Q: What does HSE06@PBE give for ordered Sn0.5Ge0.25Si0.25O2(010) surface in Cmm2 (film 9.6 angstroms in thickness)?
A: The computed band gap Eg is 2.46 eV.

Q: What does HSE06 give for the (110) surface of LuNiP in F-43m (10.2 Å film) (remark: doubtful: the run may have ended in a false, metastable or unconverged electronic or spin state)?
A: The computed band gap Eg is 0.00 eV.

Task: estimate the PBEsol result for ordered Mg0.5Zn2.5Al2N4 in C2.
Answer: computed band gap Eg 1.36 eV

Task: estimate the PBE result for AlInO3(10-10) surface in P6_3/mmc (film 11.3 angstroms in thickness).
Answer: computed band gap Eg 1.36 eV